Calculations on Co2Al (space group P-3m1) with r2SCAN meta-GGA yield a computed band gap of 0.00 eV.

With r2SCAN meta-GGA, we obtain for shandite Co3InSnS2 a ΔHf of -0.30 eV atom⁻¹.